DFT results

compound, space group, functional, remark, net spin moment [μB/atom]
tetragonal MgPr2Ge2, P4/mbm, DFT-r2SCAN, 4f moments left out, 0.00
monoclinic Au2PtLiO4, P2/m, DFT-r2SCAN, the magnetic order is undecided, 0.09
trigonal MgBaAsH, P31m, DFT-PBE, -, 0.00
tetragonal CuCl, I4_1/amd, DFT-r2SCAN, -, 0.00
tetragonal AlGaNa2Te4, I-42m, HSEsol, -, 0.00
monoclinic RePb2O4F3, Cc, r²SCAN+rVV10, -, 0.00
CoBrCl, Pna21, r²SCAN+U+rVV10, -, 0.00
orthorhombic Ta2LiNaS4, Pnnm, DFT-r2SCAN, -, 0.00
tetragonal ZnThAs2, I4/mcm, DFT-r2SCAN, -, 0.00
Rb2CrMnAs2, Pccm, r²SCAN+rVV10, -, 0.00
orthorhombic ThCsBrCl4, Pnma, r²SCAN+rVV10, -, 0.00
Li5Fe2N4, I222, DFT-PBE, -, 0.00
AgCuSiS3, P21, r²SCANh, -, 0.00
tetragonal CuYBr4, I4_1/a, r²SCAN+rVV10, -, 0.00
triclinic Na2IrO6H6, P-1, r²SCAN+rVV10, -, 0.00
orthorhombic PtCaO3, Cmcm, DFT-r2SCAN, -, 0.00